First-principles data

When U2RhC2 [I4/mmm] is calculated with r²SCAN, the real permittivity ε′ at 633 nm is 5.5 and the dielectric loss factor ε″ at 633 nm wavelength is 20.